First-principles data

A C atom (in C4H10AlO; bonded to H, O and 2 C) of the adsorbed product of the step Ge-H* + AlMe2(OiPr) → Ge-AlMe(OiPr)* + CH4 on dimerized Ge(100) (2×1) with a monolayer of H, one on each dimer atom (coverage 0.78 per nm²) was studied in HSE06 ΔSCF on r²SCAN+rVV10 geometries (remark: its lab check passed, but had no case like this; the product may have lower forms), where its C 1s binding energy (referenced to the vacuum level of the adsorbate-free surface, calibrated to one measured line) equals 290.87 eV.
A Cl atom (bonded to Ta, and to Al of the surface; Cl-Ta 2.50 Å, Cl-surface Al 2.32 Å; one of 2 alike) of intact adsorbed TaCl5 on bare Al(111) (coverage 0.91 per nm²) was studied in PBEsol ΔSCF on r²SCAN+rVV10 geometries (remark: its lab check passed, but had no case like this), where its Cl 2p3/2 core-level binding energy (CLBE, Fermi-level reference, aligned to one measured peak) equals 199.11 eV.
An O atom (bonded to 3 In and 1 Zn; 3.56 Å from the defect) at interstitial H (charge -1; as a hydroxyl; nearest metals Zn at 2.5 Å, Zn at 2.6 Å, In at 2.7 Å, In at 2.8 Å and In at 2.9 Å) in In-Zn-O in the amorphous phase (In:Zn at. ratio 2:1) was studied in r2SCAN meta-GGA (remark: not checked against measurements; a learned potential made the glass; metals trap two of the electrons, and in HSE06 such forms are almost never as stable as charge +1; includes a lasting rearrangement of the glass; without the cell's charged background, about 0.2 eV higher per unit of positive charge; with the core hole its sign may differ), where its O 1s XPS binding energy shift (initial-state approximation) referenced to the mean of all O sites in the defect-free film equals -0.05 eV and its initial-state O 1s core-level binding energy shift relative to the same atom in the defect-free structure equals -0.23 eV.
Within r²SCAN with HSE06 band edges, Sc on B's site in BN in F-43m is found to have a most positive stable charge state of 1 e and a lowest stable charge state of 0.00 e.